{"compound": "PtCoZnGa", "space_group": "F-43m", "method": "MS-PBEl", "remark": "not the ground state", "mean atomic volume [Å³ per atom]": 13.3}
{"compound": "Mg4Pt3AuGa2", "space_group": "C2", "method": "WC", "mean atomic volume [Å³ per atom]": 17.8}
{"compound": "AgPtCu", "space_group": "P4/nmm", "system": "same cell size and shape as CoPtCu", "method": "DFT-PBEsol", "density of states N(E) averaged over approximately E_F ± 0.2 eV [states/eV per atom]": 0.343}
{"compound": "Mo2Ru2CoIrSi6", "space_group": "Fmm2", "system": "+1.2% shear deformation between [010] and [001]", "method": "PET-OMAD-S (machine-learned potential)", "E(ε) − E(0) [meV per atom]": 0.296, "tangential stress [GPa]": 0.556}
{"compound": "Co2PdPt5", "space_group": "I4/mmm", "system": "+1.2% uniaxial deformation along [001]", "method": "DFT (r2SCAN)", "mean ε_trans [%]": -0.413}
{"compound": "Sc3ZnAl3Ge2", "space_group": "P-62m", "method": "TASK", "theoretical electronic band gap [eV]": 0.00}
{"compound": "CaScLiS3", "space_group": "C2/m", "method": "DD-r2SCANH+SOC", "theoretical electronic band gap [eV]": 2.65}
{"compound": "W2ZnSe4", "space_group": "Fd-3m", "method": "DFT-PBEsol", "remark": "without LO-TO splitting", "ω_max(Γ) [1/cm]": 271}